First-principles data

1. non-crystalline HfO2 with 6.7 surface OH groups per square nanometer, reaction [C6H6N]* + GaCl3 → Cl* + [C6H6N]GaCl2 at a full inhibitor layer of aniline (bound by aniline + OH* → C6H6N* + H2O; 4.2 per nm²), less one molecule per cell,, slab cell with a surface area of 1.19 nm²: rev-vdW-DF2//r²SCAN+rVV10 (remark: not checked against measurements; in the adsorbed product the ligand only bridges to the surface; one patch of a glass that a learned potential made) reaction energy from the separated reactants to the adsorbed products -0.79 eV
2. bare TiN(100), reaction MoCl5 → MoCl4* + Cl* at a full inhibitor layer of methanesulfonic acid (bound by MeSO3H → CH3SO3* + ½ H2; 5.6 per nm²), 1.78 nm² cell: rev-vdW-DF2//r²SCAN+rVV10 (remark: not checked against measurements; from a constrained structure, not a true saddle) TS energy relative to separated reactants 3.72 eV, transition-state destabilization by the inhibitor (positive if raised), inhibited minus uninhibited surface at their respective best sites 8.55 eV
3. clean ruthenium (0001) surface, reaction C5H7N2* + H2 → IMe + H* at a full inhibitor layer of 1,3-dimethylimidazol-2-ylidene (bound by IMe → C5H7N2* + ½ H2; 3.8 per nm²), supercell area 1.57 nm², p_gas = 10 Pa: transition-state theory on optB88-vdW//r²SCAN+rVV10 (remark: r2SCAN+rVV10 missed its lab check on layers' densities and losses; a barrierless path may exist; the saddle may be that of another motion) Arrhenius parameter Ea for the rate constant from the adsorbed state at 250 °C 0.55 eV, common logarithm of the forward reaction rate coefficient (per second, from the adsorbed state) at 250 °C 4.7, base-10 logarithm of the reverse rate coefficient in s⁻¹ at 250 °C 7.8, lg of the reactive collision probability at the surface at 250 °C -10.6
4. amorphous WO3 with 4.1 OH per nm² (a model of tungsten's native oxide), carrying the product of O-H* + Ru(dmbd)(CO)3 → O-Ru(CO)3(dmbd·H)*, reaction Ru(CO)3(dmbd·H)* + H2 → Ru(CO)2(dmbd·H)(H2)* + CO, 1.46 nm² cell, gas at 10 Pa: transition-state theory on rev-vdW-DF2//r²SCAN+rVV10 (remark: not checked against measurements; one patch of a glass that a learned potential made; the ligand could probably leave far faster unaided; the saddle may be that of another motion; with estimated vibrations) Arrhenius parameter Ea for the rate constant from the adsorbed state at 250 °C 1.39 eV, common logarithm of the forward reaction rate coefficient (per second, from the adsorbed state) at 250 °C 1.1, base-10 logarithm of the reverse rate coefficient in s⁻¹ at 250 °C 9.8, lg of the reactive collision probability at the surface at 250 °C -11.7
5. clean copper (111) surface, reaction CoCp(CO)2 → Co(CO)2* + C5H5* (CoCp(CO)2 = dicarbonyl(cyclopentadienyl)cobalt) at a full inhibitor layer of aniline (bound by aniline → C6H6N* + ½ H2; 5.4 per nm²), less one molecule per cell,, supercell area 1.48 nm², p_gas = 10 Pa: transition-state theory on r²SCAN+rVV10 (remark: not checked against measurements; a product has no bond to the surface, and might desorb; from a constrained structure, not a true saddle; the inhibitors move aside, over an unknown barrier; the product can fall back, so it assumes a further step that takes 1 s; with estimated vibrations) log10 of the net turnover frequency in s⁻¹ at 150 °C, neglecting competing reactions -33.3, log10 of the net turnover frequency in s⁻¹ at 250 °C, neglecting competing reactions -29.4, log10 of the net turnover frequency in s⁻¹ at 350 °C, neglecting competing reactions -26.8
6. a-MoO3 surface (4.1 OH nm⁻²) representing the native oxide of molybdenum, reaction O-H* + Hf(NMe2)4 → O-Hf(NMe2)3* + HNMe2 (Hf(NMe2)4 = tetrakis(dimethylamido)hafnium) at a full inhibitor layer of butylphosphonic acid (bound by BuPO3H2 + OH* → PC4H10O3* + H2O; 3.4 per nm²), less one molecule per cell,, slab cell with a surface area of 1.46 nm²: rev-vdW-DF2//r²SCAN+rVV10 (remark: not checked against measurements; a structure isn't fully relaxed; its electronic state is in doubt; one patch of a glass that a learned potential made; the reference layer relaxed to a lower form) reaction energy from the separated reactants to the adsorbed products -1.55 eV
7. bare cubic TaN(100), distorted, reaction C4H10O3P* + H2O → BuPO3H2 + OH* at a full inhibitor layer of butylphosphonic acid (bound by BuPO3H2 → PC4H10O3* + ½ H2; 5.2 per nm²), 1.54 nm² cell, gas at 10 Pa: transition-state theory on optB88-vdW//r²SCAN+rVV10 (remark: r2SCAN+rVV10 missed its lab check on layers' densities and losses; a structure isn't fully relaxed; its electronic state is in doubt; other bonds change too; the ideal slab's distortion is peculiar to this cell; the reference surface relaxed to a lower form) Arrhenius activation energy for desorption of the gaseous product at 250 °C 2.61 eV, log10(k_des/s⁻¹) of the gaseous product at 250 °C -3.0
8. pristine amorphous Al2O3, bis(ethylbenzene)molybdenum adsorbed, slab cell with a surface area of 1.11 nm²: HSE06-D3(BJ)//r²SCAN+rVV10 (remark: not checked against measurements; crowded by its periodic images; includes a rearrangement of the surface; one patch of a glass that a learned potential made) ΔE_ads for the molecularly adsorbed state (negative = stable) -1.89 eV